First-principles data

| compound | space group | system | theory | volume per atom [Å³ per atom] |
|---|---|---|---|---|
| InScSb₂ | Pc | no spin | r2SCAN+rVV10 | 29 |